Computed values

r2SCAN+rVV10 gives C16H20Cl2NiO10 (space group P-1, no. 2) a CB effective mass me* at 11° from the a* direction of 13 m₀ and an electron effective mass at 10° from the b axis of 47 m₀.
DFT (r2SCAN) gives CsPuRuO6 (space group P-1, no. 2) an effective valence band density of states (300 K) of 1.7e+20 cm⁻³, an energy separation to the next valence band of the same spin of 0.25 eV and an absolute energy difference between the majority- and minority-spin VBMs of 0.29 eV.
r2SCAN+rVV10 predicts that C12H10CrO3S (space group P21, no. 4) has a volume per atom of 10.5 Å^3/atom.
DFT (r2SCAN) gives C15 Laves phase CeRh2 a volume per atom of 18.0 Å^3/atom.
DFT (r2SCAN) gives Sc3Co2In (space group P4/mmm, no. 123) a shear modulus μ of 59.5 GPa, an elastic modulus of 146 GPa, a Poisson's coefficient ν of 0.23, a volumetric mass density of 5.67 g/cc, a bulk modulus of elasticity of 89.5 GPa and a universal anisotropy of 0.27.
hybrid DFT (HSE06) gives Tl2SrFeBr6 (space group P-1, no. 2) a largest magnitude of the magnetisation integrated over one Fe-centred atomic sphere of 3.63 μB.
r2SCAN+rVV10 predicts that C12H12BiCl3N2 (space group P-1, no. 2) has an elastic stiffness C45 of 0.7 GPa, an elastic stiffness C46 of 0.5 GPa and an elastic stiffness C56 of -0.5 GPa.
DFT (r2SCAN) predicts that Ta4AlC2As (space group P-6m2, no. 187) has an unscreened Drude plasma frequency ħω_p of 4.59 eV, a minimum unscreened ħω_p over polarizations of 2.19 eV, a lowest-energy plasmon of 21.83 eV, an absorptance averaged over the solar spectrum in the opaque limit of 44 %, a daylight transmission at 10 nm thickness of 23 % and a width of the hyperbolic region of 0.21 eV.
r2SCAN+rVV10 shifted to the HSE06 gap gives Cs2NaRhCl6 (space group Fm-3m, no. 225) a long-wavelength refractive index of 1.84, an ion-clamped dielectric constant of 3.37, an index of refraction at 589 nm of 1.88, a V-number of 24, a direct absorption edge (α = 1 μm⁻¹) of 3.46 eV and a theoretical excess of the optical onset over the energy gap of 0.43 eV.
DFT (r2SCAN) predicts that GaHfTe (space group P4/nmm, no. 129) has an EFG Vzz (Ga) of -9.65 ×10²¹ V/m², a ηQ(Ga) of 0.00, an absolute value of the nuclear quadrupole coupling constant of gallium of 39.9 MHz, a maximum gallium nuclear quadrupole resonance (NQR) frequency of 19.9 MHz, an EFG Vzz (Hf) of -2.09 ×10²¹ V/m² and a ηQ(Hf) of 0.00.
DFT (r2SCAN) gives BaFeGe2 (space group C2/m, no. 12) a fractional change in magnetic moment per fractional change in volume of 0.56 and a bulk modulus of elasticity of 57.2 GPa.
r2SCAN+rVV10 predicts that Lu(OH)2Cl (space group Pnma, no. 62) has an EFG Vzz (Lu) of 16.0 ×10²¹ V/m², a ηQ(Lu) of 0.04, an absolute value of the nuclear quadrupole coupling constant of lutetium of 1347 MHz, a maximum lutetium nuclear quadrupole resonance (NQR) frequency of 289 MHz, an EFG Vzz (Cl) of -5.46 ×10²¹ V/m² and a ηQ(Cl) of 0.52.
DFT (r2SCAN) predicts that Sc2MnSi (space group Amm2, no. 38) has an ε2 at 3 eV excluding the intraband (Drude) term of 11 and an ε2 at 5 eV excluding the intraband (Drude) term of 6.6.
DFT (r2SCAN) predicts that K2Ag2PbF6 (space group C2/m, no. 12) has an occupation n_3p per K atom of 6.0, a mean energy of the filled potassium 3p states measured from the valence band edge of -11.60 eV, an occupation n_4d per Ag atom of 9.9, a mean energy of the filled silver 4d states measured from the valence band edge of -1.42 eV, an occupation n_6s per Pb atom of 1.9 and a mean energy of the filled lead 6s states measured from the valence band edge of -5.06 eV.
DFT (r2SCAN) gives GaAlN2 (space group P3m1, no. 156) an effective mass of electrons in the (001) plane of 0.25 m₀ and an electron effective mass along c of 0.25 m₀.
hybrid DFT (HSE06) predicts that AgPt2Te3 (space group P-3m1, no. 164) has a theoretical E_gap of 0.00 eV.
r2SCAN+U+rVV10 gives HgCrBr3 (space group R-3, no. 148) a site-averaged Cr spin moment (incl. induced contributions) of 3 μB.
DFT (r2SCAN) predicts that Sc4SiS2 (space group Cmcm) has a density of electronic states at εF of 0.66 per eV per atom.
r2SCAN+rVV10 shifted to the HSE06 gap gives Tl2CdGeO4 (space group Pmn21, no. 31) a theoretical excess of the optical onset over the energy gap of 0.88 eV, a direct absorption edge (α = 10 μm⁻¹) of 3.10 eV, a direct contribution to the absorption coefficient at 589 nm of 0.10 per μm and a η_max of an ideal 0.5 μm thick solar cell (direct transitions only) of 6.1 %.
r2SCAN+rVV10 predicts that C38H30Cl2O2P2Ru (space group P-1, no. 2) has an EFG Vzz (O) of -2.19 ×10²¹ V/m², a ηQ(O) of 0.42, an absolute value of the nuclear quadrupole coupling constant of oxygen of 1.35 MHz, a maximum oxygen nuclear quadrupole resonance (NQR) frequency of 0.393 MHz, an EFG Vzz (Cl) of 21.5 ×10²¹ V/m² and a ηQ(Cl) of 0.12.
r2SCAN+rVV10 predicts that Cd3PI2Cl (space group Pm, no. 6) has a CB effective mass me* at 7° from the a* direction of 0.23 m₀, an electron effective mass along b of 0.24 m₀ and an electron mass 7° off the c-axis of 0.29 m₀.
r2SCAN+rVV10 gives Cs2MgCrS4 (space group Fddd, no. 70) an electron effective mass along a of 3.7 m₀ and an electron effective mass along b of 10 m₀.
DFT (r2SCAN) gives MgAu2Zn (space group P4/mmm, no. 123) an unscreened plasma frequency of 8.54 eV, a vF,rms of 14.1 ×10⁵ m/s, a ρλ of 9.67 ×10⁻¹⁶ Ω m², a lowest Drude plasma frequency of 8.41 eV, a largest principal value of ωp of 8.61 eV and a ρλ product along the best axis of 9.60 ×10⁻¹⁶ Ω m².
r2SCAN+rVV10 gives Ba3As2O (space group Pbam) a formation energy from the elements of -1.85 eV/atom.